Within r2SCAN, YPtP (yttrium platinum phosphide) (P-6m2, no. 187) is found to have a 1D u_rms(Y) at 0 K of 0.040 Å, a 1D u_rms(Pt) at 0 K of 0.032 Å and a 1D u_rms(P) at 0 K of 0.049 Å.